DFT results

Task: estimate the harmonic transition-state theory on RPBE//rev-vdW-DF2 result for the reaction Mo(acac)3* → Mo(CH3C(O)CC(CH3)O)(acac)2* + H* on Mo(110) precovered with 1.1 acac per nm² (1.75 nm² cell, acac: acetylacetonate) (remark: the layer rearranges into a higher form than its reference, and a lower one may exist; the search may have missed a lower arrangement of the layer; may be too fast, as any rise to the separated fragments isn't counted).
Answer: lg(k_fwd/s⁻¹) at 200 °C 11.0, lg(k_fwd/s⁻¹) at 300 °C 11.4, lg(k_fwd/s⁻¹) at 400 °C 11.8 and log10 γ (reaction probability per gas-phase collision with the surface, no blocking by the layer, 300 °C) -7.9

Q: What does harmonic transition-state theory on r2SCAN+rVV10//rev-vdW-DF2 give for the reaction Ru(EtCp)(dmpd)* → Ru(cyclo[C(CH2CH3)CCHCHCH])(dmpd)* + H* on Ru(10-15) precovered with 5.9 NH per nm² (1.69 nm² cell, dmpd: 2,4-dimethylpentadienyl) (remark: the same calculation in rev-vdW-DF2 missed its lab check on clean surfaces' barriers; the layer rearranges into a higher form than its reference, and a lower one may exist; the search may have missed a lower arrangement of the layer; may be too fast, as any rise to the separated fragments isn't counted)?
A: The lg(k_fwd/s⁻¹) at 200 °C is 4.9, the lg(k_fwd/s⁻¹) at 300 °C is 6.2, the lg(k_fwd/s⁻¹) at 400 °C is 7.2 and the log10 γ (reaction probability per gas-phase collision with the surface, no blocking by the layer, 300 °C) is 0.0.

Q: What does harmonic transition-state theory on r2SCAN+rVV10//rev-vdW-DF2 give for the transfer of one hydrogen atom from H2O2* to the surface, leaving OOH*, on Ir(111) initially covered with 1.9 Cp rings/nm² (surface cell area 1.61 nm²) (remark: the same calculation in rev-vdW-DF2 missed its lab check on clean surfaces' barriers; the layer has a lower arrangement that the search missed)?
A: The lg(k_fwd/s⁻¹) at 200 °C is 9.1, the lg(k_fwd/s⁻¹) at 300 °C is 9.7 and the lg(k_fwd/s⁻¹) at 400 °C is 10.1.

Q: What does harmonic transition-state theory on rev-vdW-DF2 give for the CH2CHCH* + O* → CHCHCH* + OH* step on the (100) surface of Rh (remark: this method missed its lab check on barriers; a lower path, on which other bonds change too, may exist)?
A: The log10 of the forward reaction rate per site in s⁻¹ at unit coverages and 200 °C is 0.1, the log10 of the forward reaction rate per site in s⁻¹ at unit coverages and 300 °C is 2.3, the log10 of the forward reaction rate per site in s⁻¹ at unit coverages and 400 °C is 3.9 and the 300 °C reverse rate constant per site at unit coverages, log10(k/s⁻¹) is 0.4.

Q: What does harmonic transition-state theory on RPBE//rev-vdW-DF2 give for the reaction CH3CHCHC(CH3)O* → CH3CCHC(CH3)O* + H* on Co/Si-terminated CoSi2(110)?
A: The lg(k_fwd/s⁻¹) at 200 °C is 4.0, the lg(k_fwd/s⁻¹) at 300 °C is 5.7, the lg(k_fwd/s⁻¹) at 400 °C is 6.8, the 300 °C reverse rate constant per site at unit coverages, log10(k/s⁻¹) is 6.6 and the log₁₀ of the surface reaction probability per collision from the gas phase at 300 °C is -8.1.

Q: What does harmonic transition-state theory on rev-vdW-DF2 give for the reaction Hf(CH3O)(MeCp)2(NH)* → Hf(CH3O)(MeCp)2N* + H* on Hf/N-terminated HfN(100) (remark: this method missed its lab check on barriers)?
A: The lg(k_fwd/s⁻¹) at 200 °C is -2.1, the lg(k_fwd/s⁻¹) at 300 °C is 0.5, the lg(k_fwd/s⁻¹) at 400 °C is 2.2 and the 300 °C reverse rate constant per site at unit coverages, log10(k/s⁻¹) is -0.7.